Calculated properties

## amorphous InGaZnO4 of low density (5.53 g/cm³), O atom (neighbours Ga at 1.83 Å (which has 4 O), Ga at 1.92 Å (4 O), In at 2.06 Å (5 O); 1.38 Å from the defect) at an O vacancy (charge +2; the missing O was bonded to 1 In, 2 Ga and 1 Zn; nearest metals Ga at 2.1 Å, Ga at 2.2 Å, In at 2.5 Å, Zn at 2.8 Å and Ga at 3.7 Å)
r2SCAN results
remark: such values missed their lab check; a learned potential made the glass
NQCC C_Q for ¹⁷O: 4.65 MHz
quadrupole asymmetry parameter η: 0.17